## ordered Mg0.25Cd0.25Zn0.5S0.75Se0.25 (space group Cm)
revTPSS results
remark: doubtful: it includes the strain energy of another functional's geometry
E_mix (ref. Cd2Zn2S3Se and Mg2Zn2S3Se, both Cmm2): 0.059 meV per atom